Calculated properties

Compound & Symmetry & experimental value & Theory & Result \\
\hline
LaMg2H7 & P41212, No. 92 & density 3.349 g/cm³ & r2SCAN meta-GGA & density 3.38 g/cm^3; signed distance to the hull of all other phases (positive above) 0 meV/atom; cohesion energy 2.80 eV per atom \\
hexagonal La2O3 & - & density 6.51 g/cm³ (hexagonal, X-ray) & r2SCAN+U & density 6.58 g/cm^3; signed distance to the hull of all other phases (positive above) -446 meV/atom \\
Ba5OS4 & R-3m & - & r2SCAN meta-GGA & density 4.54 g/cm^3; signed distance to the hull of all other phases (positive above) 57 meV/atom; cohesion energy 4.92 eV per atom \\
rocksalt CaSe & - & density 3.77 g/cm³ (B1), cohesive energy 185 kcal/mol & r2SCAN meta-GGA & density 3.78 g/cm^3; signed distance to the hull of all other phases (positive above) -388 meV/atom; cohesion energy 4.63 eV per atom \\
CeCo4B4 & P42/nmc & - & r2SCAN meta-GGA & density 7.83 g/cm^3; signed distance to the hull of all other phases (positive above) 5 meV/atom; cohesion energy 5.69 eV per atom; Fermi-level density of states 0.26 per eV per atom \\
BaAg2Te2 & Pnma, No. 62 & - & r2SCAN+rVV10 & density 6.81 g/cm^3; signed distance to the hull of all other phases (positive above) -23 meV/atom; cohesion energy 3.63 eV per atom \\
NbCoAl & Cmcm & - & DFT (PBEsol) & density 7.26 g/cm^3; signed distance to the hull of all other phases (positive above) 46 meV/atom; Fermi-level density of states 1.22 per eV per atom \\
Mn2GaC MAX phase & P63/mmc, No. 194 & density 6.96 g/cm³ (theoretical density from lattice parameters) & r2SCAN meta-GGA & density 7.05 g/cm^3; signed distance to the hull of all other phases (positive above) -15 meV/atom; cohesion energy 4.40 eV per atom; Fermi-level density of states 0.39 per eV per atom \\
Pt12Si5 & I4/m, No. 87 & density 16.11 g/cm³ (β, Ni12P5 type) & r2SCAN meta-GGA & density 16.42 g/cm^3; signed distance to the hull of all other phases (positive above) 122 meV/atom; cohesion energy 5.96 eV per atom; Fermi-level density of states 0.35 per eV per atom \\
ZnAl2GeN4 & Pmn21 & - & r2SCAN meta-GGA & density 4.73 g/cm^3; signed distance to the hull of all other phases (positive above) -3 meV/atom; cohesion energy 4.94 eV per atom \\
Ge2As2Se5 & P-3m1, No. 164 & - & vdW-DF-cx & density 5.74 g/cm^3; signed distance to the hull of all other phases (positive above) 5 meV/atom \\
TlSc4S3 & P63/mmc, No. 194 & - & r2SCAN meta-GGA & density 5.14 g/cm^3; signed distance to the hull of all other phases (positive above) 3 meV/atom; cohesion energy 5.08 eV per atom; Fermi-level density of states 0.52 per eV per atom \\
Rh7Pt & Fm-3m, No. 225 & - & r2SCAN meta-GGA & density 13.66 g/cm^3; signed distance to the hull of all other phases (positive above) 7 meV/atom; cohesion energy 5.48 eV per atom; Fermi-level density of states 1.31 per eV per atom \\
NiV2O6 & P-1, No. 2 & - & r2SCAN+U & density 4.36 g/cm^3; signed distance to the hull of all other phases (positive above) 0 meV/atom \\
RbBSe3 & P21/c & - & r2SCAN meta-GGA & density 4.00 g/cm^3; signed distance to the hull of all other phases (positive above) -1 meV/atom; cohesion energy 3.57 eV per atom \\
SrSiF6 & Fm-3m, No. 225 & - & r2SCAN meta-GGA & density 2.77 g/cm^3; signed distance to the hull of all other phases (positive above) 42 meV/atom; cohesion energy 5.23 eV per atom \\
β-MgMoO4 & C2/m & - & r2SCAN+U & density 3.81 g/cm^3; signed distance to the hull of all other phases (positive above) -45 meV/atom \\
Na3FeO3 & P21/c, No. 14 & - & r2SCAN meta-GGA & density 3.06 g/cm^3; signed distance to the hull of all other phases (positive above) -10 meV/atom; cohesion energy 4.02 eV per atom \\
HfPtGa & P-62c & - & r2SCAN meta-GGA & density 14.26 g/cm^3; signed distance to the hull of all other phases (positive above) -121 meV/atom; cohesion energy 6.00 eV per atom; Fermi-level density of states 0.34 per eV per atom \\
kappa-phase Zr9Mo4O3 & - & - & r2SCAN meta-GGA & density 7.55 g/cm^3; signed distance to the hull of all other phases (positive above) -3 meV/atom; cohesion energy 6.32 eV per atom; Fermi-level density of states 0.62 per eV per atom \\
CaNiN & P42/mmc, No. 131 & - & r2SCAN meta-GGA & density 4.28 g/cm^3; cohesion energy 4.60 eV per atom \\
InSbTe3 & R3m, No. 160 & - & r2SCAN+rVV10 & density 6.37 g/cm^3; signed distance to the hull of all other phases (positive above) 18 meV/atom; cohesion energy 2.83 eV per atom \\
Na2AuBi2 & C2/m, No. 12 & - & HSEsol & density 7.93 g/cm^3; signed distance to the hull of all other phases (positive above) 39 meV/atom \\
Heusler Co2TaAl & - & - & r2SCAN meta-GGA & density 10.42 g/cm^3; signed distance to the hull of all other phases (positive above) -102 meV/atom; cohesion energy 5.75 eV per atom; Fermi-level density of states 0.19 per eV per atom \\